Simulation summary

Formula	Space group	Method	Remark	Enthalpy of mixing ΔH_mix from the Pmna end members PdP₂O₆ and PdP₂S₆ [meV per atom]
O₁₁P₄Pd₂S	P2	MACE-MPA-0 (machine-learned potential)	doubtful: the cell and its end members may not have kept one structure	48.24
O₇P₄Pd₂S₅	P1	MACE-MPA-0 (machine-learned potential)	doubtful: the cell and its end members may not have kept one structure	11.49